Computed values

Crystal; Space group; Functional; Shear modulus [GPa]; Young modulus [GPa]
BaIn₂; Imma; r2SCAN+rVV10; 26; 64